At the rev-vdW-DF2//r²SCAN+rVV10 level, the reaction Cl(g) → Cl(surface) on initially clean Ir(100) after adsorption of 10.2 Cl atoms per nm² (1.18 nm² slab cell) (remark: r2SCAN+rVV10 missed its lab check) shows a mean reaction energy (from zero up to this coverage) of -3.11 eV. According to HISS, a Si dangling bond (backed by two Si and one O) near the interface of SiO2 on Si(001) (model 3) (0.7 Å into the Si from interface 2, total charge 0, reaction: Si-H + HF → Si-F + H2) (remark: one path at one site in one model; an end point may not be fully relaxed; not checked against measurements) has a forward barrier of 1.44 eV. According to r²SCAN+rVV10//rev-vdW-DF2, Al(EtCp)(CH3)2 adsorbed on Al-terminated NiAl(100) (remark: the same calculation in rev-vdW-DF2 missed its lab check on binding energies; an adsorbate's ring lies on the surface, and has nearly left its metal) has a harmonic free energy of adsorption at 10 Pa (200 °C) of -1.44 eV, a harmonic free energy of adsorption at 10 Pa (300 °C) of -1.10 eV and a harmonic free energy of adsorption at 10 Pa (400 °C) of -0.76 eV. According to TASK, an As vacancy near the interface of pseudomorphic Al0.25Ga0.75As on GaAs(001) (5.0 Å into the Al0.25Ga0.75As from interface 1, at a site bonded to 1 Al + 3 Ga) (remark: one site in one model; a metastable level in HSE06; includes a wider rearrangement of the stack; the same calculation in HSE06 missed its lab check) has a transition level above valence band of GaAs (+1/0) of 0.63 eV and a transition level above valence band of GaAs (0/-1) of 0.61 eV.